DFT results

r2SCAN ΔSCF on r2SCAN+rVV10 geometries predicts that a Co atom (in C6H5CoO; bonded to 6 C, and to 4 Cu of the surface) of the adsorbed product of the step CoCp(CO)2 → Co(C5H5)(CO)* + CO* on bare Cu(100) (coverage 0.99 per nm²) (remark: its lab check passed, but had no case like this; its calibration, in a metal, may not carry over; the product may have lower forms; less sure for a transition metal in a compound) has a Co 2p3/2 core-level binding energy relative to E_F (calibrated against one experimental peak) of 778.69 eV.
PBEsol ΔSCF on r2SCAN+rVV10 geometries gives a Co atom (bonded to 3 C and N, and to 2 Ru of the surface) of intact adsorbed Co(CO)3(NO) on bare Ru(0001) (coverage 0.99 per nm²) (remark: its lab check passed, but had no case like this; partly dissociated, with a bond stretched by over 18%; its calibration, in a metal, may not carry over; less sure for a transition metal in a compound) a Co 2p3/2 core-level binding energy relative to E_F (calibrated against one experimental peak) of 779.22 eV.
RPBE ΔSCF on r2SCAN+rVV10 geometries predicts that a surface Co atom (bonded to 9 Co, and to As of the adsorbate; 0.1 Å above the adsorbate-free surface's top heavy atom) beside intact adsorbed AsH3 on adsorbate-free Co(0001) (adsorbate coverage of 1.19 per nm²) (remark: its lab check passed, but had no case like this; its calibration, in a metal, may not carry over; at best metastable, as a reacted form is lower; about the mean of a spin-split line) has a Co 2p3/2 core-level binding energy relative to E_F (calibrated against one experimental peak) of 778.26 eV.